First-principles data

At the r²SCAN+rVV10 level, CuGaSi2As4 (I-42m) shows a formation energy of -0.2 eV per atom. According to PBE, La3MnI3 (P21/m) has an average volume per atom of 37 Å³ per atom. At the r2SCAN level, CuFeSe2 (copper iron selenide) (Pna21) shows a magnetic moment per atom of 0.0 μ_B/atom. At the r²SCAN+U level, NaCaVF5 (Cc) shows a largest atom-resolved magnetic moment of 2.21 μ_B, a net magnetization of 0.00 T and a FM stabilisation energy against the most favourable competing order of -5 meV per magnetic atom. At the r2SCAN level, LiMn2AgAs2 (P4/nmm) shows a crystallographic density Dx of 5.59 g/cm^3 and a crystal binding energy relative to isolated atoms of 3.23 eV per atom. At the PBE level, NaTl2TaS4 (Ama2) shows a calculated minimum direct band gap of 2.60 eV. According to r2SCAN, Sr3GdMn2O8 (Amm2) has a formation energy of -2.9 eV per atom. According to r²SCAN+rVV10, Cs2MoI6 (Amm2) has a magnetic moment per atom of 0.0 μ_B/atom. According to r2SCAN, CoSnO3 (cobalt metastannate) (R3c) has a formation energy of -1.5 eV per atom. At the r²SCAN+U+rVV10 level, LiTi2Cl6 (C2) shows a largest altermagnetic band splitting of 0.07 eV, a mean altermagnetic spin-splitting energy ⟨ΔE⟩ of 0.015 eV and an altermagnetic (AM) stabilisation energy ΔE = min(E_non-AM) − min(EAM) of 0.6 meV per magnetic atom. According to a fit to the RPA's screening (on r²SCAN's bands), (NH4)2Se4 (C2) has a range-separation parameter μ of 1.14 Å⁻¹. At the PBEsol level, Hf3Zr3N (R-3) shows a magnetic moment per atom of 0.0 μ_B/atom.